DFT results

PdCu3 (space group P4/mmm) (under -2% of biaxial strain in the (001) plane) was studied in rSCAN, where its density of states within about 0.4 eV of the Fermi level equals 0.332 states/eV per atom.
PdPtSiGe (space group Pmc2<sub>1</sub>) was studied in GGA-PBE, where its density of states within about 0.4 eV of the Fermi level equals 0.272 states/eV per atom.
Vac<sub>Sc</sub><sup>×</sup> (site 3 of 4) in Sc<sub>7</sub>Cl<sub>10</sub> (scandium chloride) (space group C2/m) (supercell of 51 atoms) was studied in vdW-DF-C09, where its density of states within about 0.4 eV of the Fermi level equals 0.523 states/eV per atom.
Vac<sub>Mn</sub><sup>×</sup> (10-fold site) in intermetallic Mn<sub>6</sub>SnBi (space group P-6m2) (supercell of 24 atoms) was studied in LDA, where its density of states within about 0.4 eV of the Fermi level equals 1.107 states/eV per atom, its spin polarisation near the Fermi level equals 7.95 %, its net spin moment of the cell equals 35.56 μB and its largest spin moment on one atom equals 3.107 μB.